Computed values

According to HSE06 on r²SCAN+rVV10 geometries, a proton bound to O at the 180° domain wall on (100) in tetragonal BaTiO3 (a and b constrained to SrTiO₃ substrate values, total defect charge q = +1, defect at x, y, z = (0, 0.5, 0.5) in the non-polar parent phase cell, one per 65 Å² of wall area, no bowing or kinks during wall motion) (remark: not checked against measurements; may not be converged with the cell's length) has a pristine-wall migration barrier for the same area of wall of 0.413 eV.
At the hybrid DFT (HSE06) level, Ti on an outer site of S in free-standing monolayer TiS3 (remark: such sites, shapes and spins missed their lab check) shows a N_↑ − N_↓ (q = +2) of 2 μ_B and a N_↑ − N_↓ (q = 0) of 2 μ_B.
At the r²SCAN-D4//ωB97X-D3(BJ) level, the gas-phase dissociative electron attachment e⁻ + Ta(O)Me → TaMe + O⁻ (remark: not checked against measurements) shows a minimum energy thermochemically required for the reaction at 0 K of 6.90 eV.
At the HSE06 + Boltzmann transport with a constant relaxation time level, tetragonal dihafnium silicide (I4/mcm, no. 140) (after r2SCAN structural relaxation) (remark: the same calculation in r2SCAN missed its lab check on Hall coefficients for a constant mean free path; a component's sign depends on the scattering that is assumed; so anisotropic that a polycrystal's value can lie far from the mean) shows a weak-field ordinary Hall coefficient at 295 K with the magnetic field along the a axis of 1.86 ×10⁻¹⁰ m³/C, an ordinary Hall resistivity per unit field ρH/B at 295 K for weak B along c (negative for electron-like conduction) of 27.2 ×10⁻¹⁰ m³/C and a directional mean of the ordinary Hall coefficient for ωcτ ≪ 1 at 295 K (RH < 0 for electrons) of 10.3 ×10⁻¹⁰ m³/C.